Q: What does BEEF-vdW on rescaled rev-vdW-DF2 geometries give for B at a subsurface interstitial site of the C54-phase TiSi2(131) surface terminated by both Si and Ti (cell axes ordered a < b < c, 1.4 B/nm², most stable subsurface site (2.15–4.3 Å)) (remark: the same calculation in rev-vdW-DF2 missed its lab check on pure metals)?
A: The energy of absorption per B atom from BH3 gas with release of 3/2 H2 gas (negative if exothermic) is -0.35 eV and the energy relative to the B adatom is 0.29 eV.

Task: estimate the BEEF-vdW on rescaled rev-vdW-DF2 geometries result for S absorbed interstitially beneath the Ni-terminated (100) surface of δ-phase Ni2Si (a, b, c labelled so that b < a < c, 1.9 S atoms per square nanometre, most stable site no deeper than 2.15 Å) (remark: the same calculation in rev-vdW-DF2 missed its lab check on pure metals; the clean slab may be magnetic; a host atom moved far off its site).
Answer: absorption energy (μ_S = E(H2S) − E(H2), gas-phase references, exothermic negative) 1.24 eV

Task: estimate the BEEF-vdW on rescaled rev-vdW-DF2 geometries result for atomic nitrogen incorporated interstitially just below the (110)-oriented Cu surface (1.8 N atoms/nm², lowest-energy site 2.15–4.3 Å below the surface) (remark: the same calculation in rev-vdW-DF2 missed its lab check on pure metals).
Answer: energy of absorption per N atom from NH3 gas with release of 3/2 H2 gas (negative if exothermic) 2.97 eV and energy relative to the N adatom 0.93 eV

Task: estimate the BEEF-vdW on rescaled rev-vdW-DF2 geometries result for subsurface F interstitial at the Al-terminated NiAl(100) surface (F: 1.5 at./nm², strongest-binding site ≤ 2.15 Å deep) (remark: the same calculation in rev-vdW-DF2 missed its lab check on pure metals; the clean slab may be magnetic).
Answer: energy of absorption per F atom from HF gas, releasing ½ H2 gas (negative for exothermic uptake) 1.83 eV

Task: estimate the RPBE on rescaled rev-vdW-DF2 geometries result for subsurface interstitial S under the Si-terminated MnP-type RhSi(011) surface (lattice parameters ordered b < a < c, 1.3 atoms nm⁻² S, minimum-energy site 2.15–4.3 Å into the slab) (remark: the same calculation in rev-vdW-DF2 missed its lab check on pure metals; a whole plane shifted sideways, so it may depend on the slab's size).
Answer: absorption energy (μ_S = E(H2S) − E(H2), gas-phase references, exothermic negative) 3.21 eV and energy relative to the S adatom 3.73 eV

Q: What does r2SCAN+rVV10 on rescaled rev-vdW-DF2 geometries give for subsurface interstitial H under the Si/Ti-terminated Ti5Si3(0001) surface (2.1 H atoms/nm², most stable site 2.15 to 4.3 Å deep) (remark: the same calculation in rev-vdW-DF2 missed its lab check on pure metals; the slab may have a lower magnetic state)?
A: The absorption energy per H atom with respect to H2 gas (negative when exothermic) is -0.64 eV and the energy relative to the H adatom is 0.82 eV.

Task: estimate the BEEF-vdW on rescaled rev-vdW-DF2 geometries result for subsurface interstitial F under the Ru/Si-terminated CsCl-type RuSi(110) surface (1.4 F atoms/nm², most stable site up to 2.15 Å deep) (remark: the same calculation in rev-vdW-DF2 missed its lab check on pure metals; a host atom moved far off its site; metastable, as a structure with a displaced host atom lies lower).
Answer: energy of absorption per F atom from HF gas, releasing ½ H2 gas (negative for exothermic uptake) 4.38 eV and energy relative to the F adatom 5.27 eV

Task: estimate the RPBE on rescaled rev-vdW-DF2 geometries result for atomic hydrogen incorporated interstitially just below the (100)-oriented Mo surface (H: 1.3 at./nm², strongest-binding site ≤ 2.15 Å deep) (remark: the same calculation in rev-vdW-DF2 missed its lab check on pure metals).
Answer: absorption energy per H atom with respect to H2 gas (negative when exothermic) 0.60 eV and energy relative to the H adatom 1.23 eV

Task: estimate the rev-vdW-DF2 result for interstitial F beneath the Si-terminated (10-11) surface of hexagonal MoSi2 (1.4 F atoms/nm², lowest-energy site 2.15–4.3 Å below the surface) (remark: this method missed its lab check on pure metals; metastable, as a structure with a displaced host atom lies lower).
Answer: energy of absorption per F atom from HF gas, releasing ½ H2 gas (negative for exothermic uptake) 3.38 eV and energy relative to the F adatom 4.62 eV

Q: What does rev-vdW-DF2 give for atomic nitrogen incorporated interstitially just below the (100)-oriented W surface (N: 1.2 at./nm², strongest-binding site ≤ 2.15 Å deep) (remark: this method missed its lab check on pure metals)?
A: The energy of absorption per N atom from NH3 gas with release of 3/2 H2 gas (negative if exothermic) is 1.07 eV and the energy relative to the N adatom is 2.44 eV.

Task: estimate the BEEF-vdW on rescaled rev-vdW-DF2 geometries result for subsurface interstitial P under the ferromagnetic Ni(100) surface (1.8 P atoms/nm², most stable site 2.15 to 4.3 Å deep) (remark: the same calculation in rev-vdW-DF2 missed its lab check on pure metals).
Answer: energy of absorption per P atom from PH3 gas with release of 3/2 H2 gas (negative if exothermic) 1.00 eV and energy relative to the P adatom 3.19 eV

Task: estimate the r2SCAN+rVV10 on rescaled rev-vdW-DF2 geometries result for subsurface interstitial P under the Rh(100) surface (1.7 P atoms/nm², most stable site 2.15 to 4.3 Å deep) (remark: the same calculation in rev-vdW-DF2 missed its lab check on pure metals; a host atom moved far off its site).
Answer: energy of absorption per P atom from PH3 gas with release of 3/2 H2 gas (negative if exothermic) 0.04 eV and energy relative to the P adatom 3.15 eV